cubic CaPd$_{2}$In (Fm-3m) / r2SCAN / width of the photon-energy interval showing hyperbolic behaviour: 0.00 eV / chroma: 17 / color coordinate L*: 80 / a*: 4 / CIE b*: 17 / lowest of the three principal plasma energies: 6.90 eV
monoclinic Ti$_{5}$NbC$_{6}$ (C2/m) / r2SCAN / width of the photon-energy interval showing hyperbolic behaviour: 0.00 eV / chroma: 3 / color coordinate L*: 73 / a*: 2 / CIE b*: -2 / lowest of the three principal plasma energies: 4.57 eV
Li2Ga (Cmcm) / r2SCAN / width of the photon-energy interval showing hyperbolic behaviour: 0.00 eV / chroma: 6 / color coordinate L*: 78 / a*: -5 / CIE b*: 3 / lowest of the three principal plasma energies: 3.23 eV
hexagonal Li$_{5}$Ge$_{3}$ (P6$_{3}$/mcm) / r2SCAN / width of the photon-energy interval showing hyperbolic behaviour: 0.00 eV / chroma: 2 / color coordinate L*: 82 / a*: -1 / CIE b*: 1 / lowest of the three principal plasma energies: 2.50 eV